First-principles data

Calculations on a 2-atom Ta cluster on Si(111), with one H on each top Si atom (lowest form found, including any reaction with the surface) with HSE06+D3(BJ)//r²SCAN+rVV10 (remark: the same calculation in r2SCAN+rVV10 missed its lab check; it reacts with the surface, and a lower structure may well be missing) yield an island binding energy per atom with respect to well-separated adatoms (> 0 if bound) of 0.80 eV and an E$_{bind}$ per atom, free-atom reference (positive = stable) of 5.44 eV.
With r²SCAN ΔSCF, we obtain for InGaZnO$_{4}$ quenched into the amorphous state at 270 K ps⁻¹ (defect-free) (remark: such values missed their lab check; a learned potential made the glass) a change in the mean binding-energy difference O 1s less In 3d (relative to crystalline In2O3, highest of 8 quenched samples) of 0.21 eV, a 1 × standard deviation of the change in the average binding-energy difference, O 1s minus In 3d, over 8 melt-quenched models of 0.07 eV, a change in the mean binding-energy difference O 1s less Zn 2p (relative to crystalline ZnO, mean over 8 quenched samples) of -0.39 eV, a change in the mean binding-energy difference O 1s less Zn 2p (relative to crystalline ZnO, lowest of 8 quenched samples) of -0.64 eV, a change in the mean binding-energy difference O 1s less Zn 2p (relative to crystalline ZnO, highest of 8 quenched samples) of -0.31 eV and a 1 × standard deviation of the change in the average binding-energy difference, O 1s minus Zn 2p, over 8 melt-quenched models of 0.11 eV.
Calculations on the reaction O-H* + Ru(EtCp)2 → O-Ru(EtCp)* + EtCpH (Ru(EtCp)2 = bis(ethylcyclopentadienyl)ruthenium) at a full inhibitor layer of tris(dimethylamino)(methyl)silane (bound by SiMe(NMe2)3 + H* → SiC5H15N2* + C2H7N; 1.4 per nm²) on amorphous SiO$_{2}$ surface with an OH density of 4.1 nm⁻² (1.45 nm² cell, gas at 10 Pa) with transition-state theory on optB88-vdW//r²SCAN+rVV10 (remark: not checked against measurements; one patch of a glass that a learned potential made; the slab has a lower form; with estimated vibrations) yield an Arrhenius parameter E$_{a}$ for the rate constant from the adsorbed state at 250 °C of 2.41 eV, a log10 of the surface reaction rate constant relative to the adsorbed state, k in s⁻¹, T = 250 °C of -12.2, a log10 of the back-reaction rate constant in s⁻¹ at 250 °C of 3.7, an activation energy from the local Arrhenius slope for gaseous product desorption at 250 °C of 1.55 eV, a log10(k$_{des}$/s⁻¹) of the gaseous product at 250 °C of 2.8 and a log10 of the forward rate per site in s⁻¹ at 250 °C, ignoring the reverse reaction of -16.1.
With r²SCAN+rVV10, we obtain for the reaction [C6H5N]H* + AlEt3 → [C6H5N]AlEt2* + C2H6 (AlEt3 = triethylaluminium) at a full inhibitor layer of aniline (bound by aniline → C6H6N* + ½ H2; 1.9 per nm²) on bare Ru(0001) (1.57 nm² cell) (remark: not checked against measurements) an adsorbed-product state energy with respect to the isolated reactants of -1.88 eV and an overall reaction energy, separated reactants to separated products of -2.56 eV.
Calculations on the band of the rock of CH3 bonded to C (mixed with the twist of CH2 bonded to C and S; the higher in wavenumber of 2 such; one mode per cell) at the reacting site after the step EtSH → SEt* + H* (EtSH dissociates at a bond to H) on pristine Mo(110) slab (1.1 nm² cell) with PBEsol (remark: not checked against measurements; the product may have lower forms) yield an absolute IR intensity A per cell (E-field perpendicular to the surface) of 0.0 km/mol.
Calculations on a Si-on-Li substitution in trigonal LN with r²SCAN yield an unpaired electron count at charge +3 of 0.0 and an unpaired electron count at charge +2 of 1.
Calculations on the antipolar o-phase of HfO$_{2}$ with space group P 2_1/b 2_1/c 2_1/a (Pbca) (clamped to the polar phase's (111) plane at -1% biaxial strain, in its own lowest orientation) with PBEsol (remark: not checked against measurements) yield a ΔE relative to the polar Pca2_1 film of -19.7 meV per formula unit.
With scalar-relativistic MP2, we obtain for an isolated Be⁰–Ca⁰ atom pair (lowest electronic state found, relative to the separate atoms) (remark: not checked against measurements) an E$_{int}$ at R = 2.2 Å of 1.656 eV and an E$_{int}$ at R = 2.4 Å of 1.070 eV.
With r²SCAN+rVV10, we obtain for MoCl5 adsorbed on a full inhibitor layer of HCOOH (bound by HCOOH + OH* → CHO2* + H2O; 4.5 per nm²) on amorphous Al$_{2}$O$_{3}$ surface with an OH density of 7.2 nm⁻² (1.11 nm² cell) (remark: one patch of a glass that a learned potential made; the slab has a lower form) a shortest molybdenum–oxygen distance, from the molecule to an inhibitor of 2.13 Å, an elevation of the precursor's Mo above the highest non-hydrogen atom of the undisturbed layer of 1.0 Å and a net Bader charge of the adsorbed molecule of -0.14 e.
Calculations on the reaction Rh(hfac)(CO)* → Rh(hfac)* + CO* on Rh(111) (hfac: hexafluoroacetylacetonate) with rev-vdW-DF2 (remark: this method puts whole depositions too far uphill) yield a reaction energy E$_{rxn}$, non-interacting separate adsorbates of 0.26 eV.
With DD-r²SCAN, we obtain for interstitial N in beta-Si3N4 (space group P63/m) (net spin 0 μB at charge +1 and 1 μB at charge 0) (remark: such values missed their lab check) an E$_{rel}$ (q = +1, from the q = 0 geometry) of 1.08 eV, a Huang-Rhys parameter for charge state +1, from the relaxed geometry of charge state 0 of 13, an effective mode energy in charge state +1, one-dimensional +1/0 configuration coordinate of 77 meV, an E$_{rel}$ (q = 0, from the q = +1 geometry) of 1.17 eV, a Huang-Rhys parameter for charge state 0, from the relaxed geometry of charge state +1 of 13 and an effective mode energy in charge state 0, one-dimensional +1/0 configuration coordinate of 81 meV.
Calculations on the reaction Mo(CO)5* + H2 → Mo(CO)4(H2)* + CO on hydroxylated monoclinic ZrO2(-111), with 4.5 bridging OH per nm², carrying the product of Mo(CO)6 → Mo(CO)5* + CO (1.33 nm² cell) with optB88-vdW//r²SCAN+rVV10 (remark: not checked against measurements) yield an adsorbed-product state energy with respect to the isolated reactants of 0.91 eV, an overall reaction energy, separated reactants to separated products of 1.14 eV and an energy required to desorb the gaseous product of 0.23 eV.
Calculations on migration of the $\mathrm{P_{N}}$–$\mathrm{V_{N}}$ pair in rock-salt titanium mononitride (space group Fm-3m, No. 225) (path: the lowest for long-range travel) with r²SCAN (remark: a rival form or path lies close; not checked against measurements) yield a lowest principal value of the migration dipole tensor, P$_{saddle}$ − ⟨P$_{ground}$⟩ with the ground state averaged over its orientations (positive when it dilates the lattice) of 5.2 eV, an intermediate principal value of the saddle-point elastic dipole tensor relative to the orientation-averaged ground state (positive = expansive) of 9.2 eV and a largest principal value of the saddle-point elastic dipole tensor relative to the orientationally averaged ground-state dipole tensor (positive for lattice expansion) of 22.2 eV.
Calculations on a Si vacancy with added 3 H near the interface of SiO2 on Si(001) (model 3) (3.4 Å into the Si from interface 1) with HSE06 (remark: one site in one model; a nearby site is lower; a lower state of another sort isn't counted; includes a wider rearrangement of the stack; not checked against measurements) yield a binding energy (positive if bound) relative to 3 separate atoms of interstitial H 8.3 Å into the Si (Fermi level at the VBM of Si) of 4.59 eV and a binding energy (positive if bound) relative to 3 separate atoms of interstitial H 8.3 Å into the Si (Fermi level at mid-gap of Si) of 6.23 eV.
With r²SCAN, we obtain for the polar Pca2₁ phase of HfO$_{2}$ with 9.38 cat.% Ti (stress-free, one quasi-random Hf29Ti3O64 cell) (remark: not checked against measurements) an average ion-clamped dielectric constant ε$_{∞}$ of 4.88.